[r2SCAN+D3(BJ)-ATM] wurtzite MgTe [P63mc], +4.5% shear strain between [11-20] and [1-100]: softest optical mode frequency at q = 0 (negative if unstable) = 39.26 cm^-1, average high-frequency dielectric constant = 4.969, isotropically averaged refractive index n(λ → ∞) = 2.229
[HSE] Bi2Se2Te [I4/mmm, tetragonal]: softest optical mode frequency at q = 0 (negative if unstable) = -70.06 cm^-1